Calculations on F absorbed interstitially just under the Al-terminated RuAl(100) surface (7 F adatoms per cell (9.8 nm⁻²), the most weakly bound one moved to its preferred subsurface site no deeper than 2.15 Å while the rest remain adsorbed) with rev-vdW-DF2 yield a vibrational frequency of F in the fixed host (lowest of three modes) of 177 cm⁻¹, a vibrational frequency of F in the fixed host (middle of three modes) of 198 cm⁻¹ and a vibrational frequency of F in the fixed host (highest of three modes) of 596 cm⁻¹.
With rev-vdW-DF2, we obtain for interstitial F in the subsurface of Si/Ti-terminated TiSi(210) (axes b < c < a, the most weakly bound atom of an adsorbed layer of 5.1 F atoms/nm² (5 per cell), with the others left on the surface, most stable site 2.15 to 4.3 Å deep) a vibrational frequency of F in the fixed host (lowest of three modes) of 240 cm⁻¹, a vibrational frequency of F in the fixed host (middle of three modes) of 392 cm⁻¹ and a vibrational frequency of F in the fixed host (highest of three modes) of 410 cm⁻¹.
With r²SCAN, we obtain for one fluorine atom introduced into the amorphous W64B20N16 structure (in one cell, at the highest saddle of the easiest endless path, with nearby atoms W 2.02, W 2.07, W 2.31, W 2.41 Å away) (remark: a learned potential made the glass; no mode is imaginary here, as the unstable one also moves the host) a vibrational frequency of F in the fixed host (lowest of three modes) of 130 cm⁻¹, a vibrational frequency of F in the fixed host (middle of three modes) of 419 cm⁻¹ and a vibrational frequency of F in the fixed host (highest of three modes) of 561 cm⁻¹.
Calculations on one fluorine atom introduced into the amorphous Mo2C structure (2.12, 2.13, 2.17 and 2.30 Å from four nearby molybdenum atoms, at one cell's lowest-energy site) with r²SCAN (remark: a most stable site has a host atom moved to another place, and a lower one may have been missed; a learned potential made the glass) yield a vibrational frequency of F in the fixed host (lowest of three modes) of 230 cm⁻¹, a vibrational frequency of F in the fixed host (middle of three modes) of 368 cm⁻¹ and a vibrational frequency of F in the fixed host (highest of three modes) of 455 cm⁻¹.